Computed values

reaction SiH₃Cl* → SiH₃* + Cl* on Si-terminated tetragonal MoSi₂(112) precovered with 1.8 C₆H₆ per nm², 1.65 nm² cell by rev-vdW-DF2 (remark: this method missed its lab check on clean surfaces' barriers; the clean surface's cell may differ in width) -> TS energy shift, covered minus clean surface, gas-referenced 0.19 eV
monoclinic hafnium oxide (#14), In_{Hf}–Si_{Hf}, charge 0, spin 1/2, about C1 symmetry, nucleus: Si with 5 O at 1.67 to 1.84 Å, part of the defect, 1.73 Å from the atom with the most spin by HSE (remark: a lower, rearranged state exists; the isotropic part lacks core polarization) -> eigenvalue of A(²⁹Si) closest to zero 19.5 MHz, ²⁹Si principal hyperfine coupling constant (intermediate in magnitude) 20.6 MHz, ²⁹Si HF tensor principal value A_ii (largest in magnitude) 21.2 MHz
ordered Mg₀.₂₅Zn₀.₇₅Se (#215), point defect Cᵢ, an ordered alloy by r²SCAN (remark: the spin is unsure; a lower state may be missing) -> no. of unpaired electrons for defect charge +2 0.0, no. of unpaired electrons for defect charge +1 1, no. of unpaired electrons for defect charge 0 2, no. of unpaired electrons for defect charge -1 1, C local moment for q = +1 (PAW sphere) 0.42 μB, C local moment for q = 0 (PAW sphere) 0.69 μB
pristine TiN(100), ordered monolayer of the carboxylic acid C12H25NO2 (R-COOH → RCOO* + ½ H2, R = 11-aminoundecyl), 3.74 molecules per nm², 1 per cell by optB88-vdW on rev-vdW-DF2 geometries (remark: this kind of calculation missed its lab check; such changes were mostly too negative; noisy by about 0.05 eV) -> work function shift ΔΦ on coating -0.27 eV
a Si vacancy near the interface of SiO2 on the polar faces of 4H-SiC (model 3), 5.8 Å into the 4H-SiC from interface 1, the Si face, (0001), of 4H-SiC against SiO2, at a site bonded to 4 C by HISS (remark: one site in one model; one charge is only metastable; the same calculation in HSE06 missed its lab check) -> position of the -3/-4 charge transition level relative to the valence-band maximum of 4H-SiC 4.02 eV
NH₂/NH₃-terminated AlN(0001) (3:1, one adsorbate on each top Al atom), surface N atom (bonded to 2 H, N and Al; donating an H bond to N; 0.2 Å below the adsorbate-free surface's top heavy atom; one of 2 alike) beside reacted ClF3 (split into ClF2 (with no bond to the surface) and F (on H)), coverage 1.00 per nm² by r2SCAN ΔSCF on r2SCAN+rVV10 geometries (remark: its lab check passed, but had no case like this; the slab has an unscreened polarization field; the slab's own field lowers the top's lines by roughly 0.55 eV against the substrate's; other products may be lower) -> N 1s BE (vs. E_vac of the adsorbate-free surface, one-point calibration to experiment) 403.54 eV, N 1s binding energy shift relative to the substrate peak 2.84 eV, initial-state component of the N 1s binding energy shift with respect to the substrate line 1.96 eV
ordered Mg₀.₅Zn₀.₅Se (#115), point defect Ta_{Mg}, an ordered alloy by r2SCAN+rVV10 with HSE06 band edges (remark: such peaks were too low in GaN) -> peak photon energy emitted if electron capture by the +2 charge state is radiative 1.33 eV
polar orthorhombic (Pca21) HfO2 with Tm on 6.25% of the cation sites and compensating vacancies on 1.56% of the O sites, stress-free, one quasi-random Hf30Tm2O63 cell, uniform polarization reversal through the tetragonal structure by r2SCAN+rVV10 (remark: this method missed its lab check; the tetragonal structure is distorted; real films switch at far lower fields) -> theoretical intrinsic coercivity from the steepest slope of the polarization-reversal path, forward 16.8 MV/cm, intrinsic coercive field from the maximum slope of the switching path, backward 13.2 MV/cm
the reaction Rh(CH2CHCH2)(CO)2* → Rh(CH2CHCH)(CO)2* + H* on Si-terminated MnP-type RhSi(011) (axes b < a < c) precovered with 3.8 CH2CHCH2 per nm², 1.58 nm² cell by r2SCAN+rVV10//rev-vdW-DF2 (remark: the same calculation in rev-vdW-DF2 missed its lab check on clean surfaces' barriers; the layer has a lower arrangement that the search missed; the barrier may be far too high, as the path may not begin at the reactant's lowest pose; the barrier may be too low, as DFT didn't follow the whole path; any barrier to entering the layer is left out) -> transition-state energy referenced to the vapour-phase reactant -0.69 eV
excess Ga atom in non-crystalline W₆₄B₂₀N₁₆, relaxed from the largest voids, mean over sites by r²SCAN (remark: this method missed its lab check; a learned potential made the glass; the glass settled further at some sites; other atoms move most in some hops; single hops understate the barrier to diffusion) -> min E_m (single hop) 2.44 eV, solution energy at the easiest hop's saddle against bulk Ga 3.01 eV
amorphous In-Ga-Zn oxide (In:Ga:Zn = 3:2:1), O atom (neighbours In at 2.23 Å (which has 5 O), In at 2.24 Å (6 O), In at 2.28 Å (6 O), In at 2.33 Å (5 O)), defect-free, quenched sample 1, 1 eV broadening, energy scale calibrated to ZnO's measured peak by r2SCAN with half a core hole (remark: such values missed their lab check; a learned potential made the glass) -> onset energy of the oxygen K-edge NEXAFS spectrum at the 0.25 Mb level 530.78 eV, center of mass of the O K-edge XAS spectrum between 528 and 548 eV 537.84 eV, O K-edge XAS peak position (1st of 3 peaks) 532.8 eV, photon energy of O K-edge absorption peak 2 of 3 537.5 eV, energy of the 3rd of 3 absorption maxima at the oxygen K edge 544.0 eV
amorphous Ga-Zn oxide (Ga:Zn = 1:2), O atom (bonded to 1 Ga and 2 Zn at 1.83 to 1.95 Å), defect-free, quenched sample 3 by LAK on r2SCAN geometries (remark: such values missed their lab check; a learned potential made the glass; the sign means little, as η is near 1) -> ¹⁷O QCC (C_Q) -4.08 MHz
Ti (titanium) (#194), Cl diffusing interstitially, at the highest saddle for diffusion in three dimensions, Cl next to 6 Ti, host Ti displaced off the lattice sites by r²SCAN -> shortest Cl-Ti interatomic distance 2.20 Å, off-centre distance of chlorine from the closest ideal titanium site (vacated) 1.47 Å, Cl jump distance 2.32 Å
exit-channel complex of the gas-phase Hf(CH₃)₂F₂ + Al(CH₃)₃ → Hf(CH₃)₃F + Al(CH₃)₂F ligand exchange, singlet by ωB97X-D3(BJ) -> Al-F bond distance (bond that forms during the reaction) 1.82 Å, Al-F Mayer bond order (bond formed by the reaction) 0.58
Si(001)-2x1 with a chemisorbed Cl layer, band of the symmetric Si-Cl stretch of Cl bonded to Si (mixed with the Ge-Si stretch of Si bonded to three Cl and Ge; one mode per cell) at the reacting site after the step SiCl2(g) + Cl* → SiCl3* (at a surface Ge atom next to Si), 2.4 nm² cell by GGA-PBEsol (remark: not checked against measurements; the product may have lower forms) -> infrared band strength per cell for out-of-plane polarisation 18 km/mol
the aqueous cleavage of the Si-Cl bond of Si(SiH3)3-Cl (a cluster model of silicon after a halogen's etch) by water (helped by F⁻), 3 further explicit waters, etchant at 1 mol/L, direct path with no adduct by PBE0-D3(BJ)/SMD//B3LYP-D4 (remark: this method missed its lab check; another of the molecules may react from a side branch more easily; rough, as its top isn't a saddle) -> Gibbs energy of activation at 25 °C taken as the largest increase from the reactants or any preceding minimum 42.7 kJ/mol, log10 of the per-bond transition state theory rate in s⁻¹ at 25 °C in 1 M etchant 5.3
clean Al(111) surface, band of the rock of CH3 bonded to Si (mixed with the antisymmetric Si-C stretch of CH3 bonded to Si; the 2nd highest in wavenumber of 3 such; 2 modes per cell) at the reacting site after the step SiMe3(NMe2) → SiMe3* + NMe2*, 1.1 nm² cell by GGA-PBEsol (remark: such values missed their lab check in r2SCAN+rVV10; the product may have lower forms) -> intensity-weighted band centre (harmonic) 699 cm^-1
O absorbed interstitially just under the Al-terminated NiAl(100) surface, 1.5 O atoms/nm², most stable site up to 2.15 Å deep by BEEF-vdW on rescaled rev-vdW-DF2 geometries (remark: the same calculation in rev-vdW-DF2 missed its lab check on pure metals; the clean slab may be magnetic) -> oxygen absorption energy from H₂O gas with release of H₂ gas (positive = endothermic) 0.96 eV
thermal ALD of Ni2Al3 on Al-terminated Ni2Al3(10-11) from Ni(Me-amd)2, then AlH3(N(CH3)3), doses: 10 Pa for 2 s then 100 Pa for 10 s, with 5 s purges, Me-amd: N,N'-dimethylacetamidinate by a mean-field microkinetic model on r2SCAN+rVV10//rev-vdW-DF2 (worse than guessing on published processes) (remark: this model missed its lab check; growth from the precursor alone may be false; the precursor already loosens a ligand as it lands; the model has no sink for the precursor's carbon, so any that stays limits growth; saturation is unsure, as dense layers rebuild the surface; unlimited, CVD-like growth from an endless supply of gas, off the film's composition, with solid C favoured; the co-reactant alone keeps depositing its own metal) -> net Al gain per ALD cycle at a substrate temperature of 400 °C 0.00 atoms/nm², net Ni gain per ALD cycle at a substrate temperature of 400 °C 5900 atoms/nm²
gas-phase dissociative ionization e⁻ + TeCl(NHtBu) → Te(NHtBu)⁺ + Cl + 2 e⁻ by B2GP-PLYP-D3(BJ)//ωB97X-D3(BJ) (remark: not checked against measurements; a ground state's spin is unsure) -> 0 K thermochemical threshold energy 10.13 eV
Ti₃SiC₂ (titanium silicon carbide) (#194), point defect Ta_{Si} by r²SCAN -> q_Bader(Ta) -0.16 e, atomic magnetic moment of tantalum 0.11 μB, Ω_rel 6.0 Å^3, shortest Ta-Ti interatomic distance 2.76 Å, shortest Ta-Si interatomic distance 2.89 Å
polar orthorhombic (Pca21) ZrO2 with Be on 3.12% of the cation sites and compensating vacancies on 1.56% of the O sites, (111) film at -2% biaxial strain, one quasi-random Zr31BeO63 cell, uniform polarization reversal through the tetragonal structure by GGA-PBEsol (remark: not checked against measurements) -> polarisation switching barrier 20.4 meV per formula unit, energy of the polarization-reversed state with respect to the starting state, for a fixed dopant arrangement -4.6 meV per formula unit, spontaneous polarisation along c, taken as half the switched charge 53.3 μC/cm²
α-quartz SiO₂(101̄0) with 7.6 vicinal silanols per nm², Si atom (in SiH3; bonded to 3 H, and to O of the surface) of the adsorbed product of the step O-H* + SiH3(NiPr2) → O-SiH3* + HNiPr2, coverage 0.76 per nm² by HSE06 ΔSCF on r2SCAN+rVV10 geometries (remark: not checked against measurements; the product may have lower forms) -> Si 2p3/2 binding energy shift relative to Si bonded to 3 H and N in gas-phase SiH₃(NiPr₂) 0.99 eV
magnesium at the Σ5 (310)[001] symmetric tilt grain boundary in fcc rhodium, one solute atom per 0.91 nm² by GGA-PBEsol (remark: only its sign in r2SCAN was checked against measurements) -> Rice-Wang embrittlement energy per solute atom, signed negative for embrittlers and positive for cohesion enhancers, solute not redistributed after cleavage -0.27 eV
the reaction Ir(CH2CHCH2)(CO)3* → Ir(CO)3* + CH2CHCH2* on Ir(111) precovered with 3.1 CH2CHCH2 per nm², 1.61 nm² cell by harmonic transition-state theory on RPBE//rev-vdW-DF2 (remark: the barrier may be far too high, as the path may not begin at the reactant's lowest pose; may be too fast, as any rise to the separated fragments isn't counted) -> log10 of the reactive uptake coefficient at 300 °C, excluding site blocking by the layer -16.5
Sc (P63/mmc), cleavage on the (01-12) plane, cut between atomic planes 1.29 Å apart by r²SCAN (remark: not checked against measurements; a lower, probably false magnetic state was set aside) -> Griffith work of fracture after relaxation in a 1×1 in-plane cell (both fracture surfaces together) 2.63 J/m2, sum of the unrelaxed surface energies of the two cleavage faces (γ_1 + γ_2) 2.78 J/m2, ideal cleavage strength (rigid separation) 11.5 GPa, opening δ at σ_max 1.01 Å, rigid separation energy per cut bond 0.45 eV
reaction of HF with AlCl₂(H₂O)–NH₂ (model compound for AlN) that cleaves the Al–N linkage in aqueous solution, 3 further explicit waters, etchant at 1 mol/L, a path on which the metal first binds the new group by DLPNO-CCSD(T)/CBS//B3LYP-D4 plus ωB97M-V/SMD solvation (remark: this method missed its lab check; includes the metal's uptake of water; the metal may hold too few waters) -> Gibbs free energy of association of the separated reactants into the reactant complex at 25 °C -10.9 kJ/mol, G_rel of the 1st TS (forming Al–F bond, 25 °C, zero at separated reactants) 45.6 kJ/mol, G(intermediate) − G(separated reactants) at 25 °C (bond intact, new non-aqua ligand on the metal) -44.2 kJ/mol, G(TS2) − G(separated reactants) for Al–N bond breaking with H transfer at 25 °C 13.4 kJ/mol, Gibbs free energy change from the separated reactants to the product complex at 25 °C -47.2 kJ/mol
ordered In₀.₅Al₀.₅P (#115), point defect Na_{In} by HSE -> ZPL energy for electron capture by the -1 charge state 1.41 eV, lattice relaxation energy for electron capture by the -1 charge state 0.20 eV, average vibrational quantum for electron capture by a centre of charge -1 35 meV, lower-bound Huang-Rhys factor for capture of an electron by the defect with charge -1 5.6, classical barrier for nonradiative electron capture in the -1 charge state 1.88 eV, peak photon energy emitted if electron capture by the -1 charge state is radiative 1.21 eV
W–O bond cleavage in WO₂(OH)-OWO₂OH (a cluster model of WO₃) by H₂O₂ in aqueous solution with the reagent's O–O bond left intact, 3 further explicit waters, etchant at 1 mol/L, an alternative to the lowest path found, a path on which the metal first binds the new group by ωB97M-V/C-PCM//B3LYP-D4 (remark: this method missed its lab check; the metal has fewer neighbors than in many solids, so may react far more easily than its film; the metal may hold too few waters; ωB97M-V's barriers on metals are below measured ones; forms with a further bridge, which can be much lower, were left out) -> Gibbs energy of activation at 25 °C taken as the largest increase from the reactants or any preceding minimum 76.0 kJ/mol
Mo vacancy (V_Mo) close to the interface between amorphous SiO₂ and the underlying monolayer MoS₂, 3.1 Å into the monolayer MoS2 from interface 1, at a site bonded to 6 S by HISS (remark: one site in one model; one charge is only metastable; includes a wider rearrangement of the stack; the carrier is trapped on other atoms nearby; not converged with the cell's size; a broken-symmetry spin state; the same calculation in HSE06 missed its lab check) -> E_t − E_V (-2/-3, ML MoS₂) 2.48 eV
interstitial O near the interfaces of the Hf₀.₅Zr₀.₅O₂/SiO₂ stack on Si(001), 0.6 Å into the Si from interface 1, the upper (001) face of Si against SiO2, bonded to 2 Si at charge 0, bonded to 2 Si at charge -2, Fermi level at the VBM of Si, against O2 molecules by HISS (remark: one site in one model; its rebonding leaves an atom further out short of a bond; not converged with the cell's size; its depth differs with its charge; not checked against measurements) -> formation energy of the defect with charge q = -1 -2.54 eV, formation energy of the defect with charge q = -2 -1.36 eV
indium zinc oxide (amorphous, 5 In per 1 Zn), O atom (bonded to 3 In and 1 Zn; 2.91 Å from the defect) at interstitial H (charge -1; as H on metal; nearest metals In at 1.8 Å, In at 2.1 Å, In at 2.8 Å, In at 3.1 Å and In at 3.2 Å) by LAK on r2SCAN geometries (remark: such values missed their lab check; a learned potential made the glass; usually not the lowest form at this charge) -> ¹⁷O QCC (C_Q) 2.72 MHz